Within GGA-PBEsol, SnCa6Se2S6 [Fm-3m, #225] is found to have a harmonic average of the effective mass of holes over crystal directions of 0.483 m0, a Voigt–Reuss–Hill shear modulus of 32.44 GPa, a Young's modulus E in the Hill approximation of 80.13 GPa, an elastic stiffness c11 of 110.0 GPa and an elastic stiffness c12 of 20.59 GPa. Within BEEF-vdW, W5Cr4V3 [Imm2, #44] is found to have a volume per atom of 14.0 A^3/atom. CaCl2 [Fm-3m, #225] was studied in GGA-PBEsol, where its calculated band-gap energy equals 4.70 eV. As measured, CaCl2 (Pnnm) has a band gap of 10.5 eV (single crystal, XPS and quantum yield). Within PET-MAD-S 1.6 (machine-learned potential), TaW3GeSi7 [P4mm, #99] is found to have an elastic stiffness c44 of 178.1 GPa, a Poisson's ratio ν_H in the Hill approximation of 0.168, a polycrystalline longitudinal sound velocity of 6.321 km s⁻¹, a polycrystalline shear wave velocity of 3.994 km s⁻¹ and a Debye temperature derived from elastic moduli of 546.2 K.